DFT results

With HSE06, we obtain for Na4MgSi2Se6 (space group C2) (-1% uniaxial strain along [100]) an a-axis lattice constant of 7.582 Å, a b-axis lattice constant of 11.88 Å, a unit cell dimension c of 7.083 Å, a ρ_calc of 3.509 g/cc, an average nearest-neighbour interatomic distance of 2.521 Å and a shortest Si–X distance (X in the first shell) of 2.266 Å. Experiment gives unstrained Na4MgSi2Se6 (monoclinic, C2) a density of 3.506 g/cm³ (from X-ray cell).